DFT results

r2SCAN+rVV10 gives KFe2P2 (I4/mmm) (no spin) a mean atomic volume of 17.5 Å³/atom.